{"compound": "Nb2Zn", "space_group": "P4/nmm", "method": "DFT (PBEsol)", "remark": "without LO-TO splitting", "highest zone-center phonon frequency [cm⁻¹]": 213}